At the DFT-r2SCAN level, monocalcium aluminate (CaAl2O4) in P21 shows a calculated VBM–CBM gap of 4.98 eV. According to DFT-HSE06, W2GdFrO8 in C2/c has a calculated VBM–CBM gap of 4.91 eV. According to DFT-HSE06, Cs2Y2US6 in C2/m has a calculated VBM–CBM gap of 2.84 eV. At the DFT-HSE06 level, CuNa2Br4 in C2/m shows a calculated VBM–CBM gap of 2.23 eV. According to DFT-HSE06, TiRa3S5 in I4/mcm has a calculated VBM–CBM gap of 2.43 eV. At the DFT-HSE06 level, Rb5PdO2I in P4/mmm shows a calculated VBM–CBM gap of 1.42 eV. At the DFT-HSE06 level, ZrAg2Cs2Te4 in C222 shows a calculated VBM–CBM gap of 1.98 eV. According to DFT-HSE06, ScRb4SbCl12 in P4/mmm has a calculated VBM–CBM gap of 2.16 eV. According to DFT-HSE06, CrMn3P6Te2O24 in P1 has a calculated VBM–CBM gap of 2.62 eV. At the DFT-HSE06 level, potassium dibromotetranitroplatinate(IV) (K2Pt(NO2)4Br2) in P21/c shows a calculated VBM–CBM gap of 3.11 eV. At the DFT-HSE06 level, RbTlSe2H2 in I4/m shows a calculated VBM–CBM gap of 2.33 eV. At the DFT-HSE06 level, Sc6PdS4 in Cmcm shows a calculated VBM–CBM gap of 0.00 eV. According to r2SCAN+rVV10, NbOF3 in Immm has a calculated VBM–CBM gap of 2.76 eV. According to DFT-HSE06, IrCs2O2Cl4 in I4/mmm has a calculated VBM–CBM gap of 1.67 eV. At the DFT-r2SCAN level, ordered VW1.5Mo1.5 in Immm shows a calculated VBM–CBM gap of 0.00 eV. According to DFT-HSE06, Pb2Hg4O19N6 in Fd-3m has a calculated VBM–CBM gap of 3.50 eV. At the DFT-HSE06 level, AlBa3N3 in P63/m shows a calculated VBM–CBM gap of 1.11 eV. At the DFT-HSE06 level, Tl3InV2F9 in C2/m shows a calculated VBM–CBM gap of 0.00 eV. According to DFT-HSE06, Cr2O3F in Imma has a calculated VBM–CBM gap of 0.10 eV. At the DFT-HSE06 level, CrRe2O8 in C2/m shows a calculated VBM–CBM gap of 1.07 eV. At the DFT-HSE06 level, ordered RbI0.5Cl0.5 in R-3m shows a calculated VBM–CBM gap of 4.88 eV. As measured, Pt2SrSb2 (phase not stated) has a band gap of 0 eV (a metal, no gap). At the DFT-HSE06 level, Pt2SrSb2 in I4/mmm shows a calculated VBM–CBM gap of 0.00 eV. At the DFT-HSE06 level, NpNdO4 in R-3m (remark: 4f levels left out) shows a calculated VBM–CBM gap of 2.34 eV. According to DFT-HSE06, Fe2NiSr3O9 in P-3m1 has a calculated VBM–CBM gap of 0.00 eV.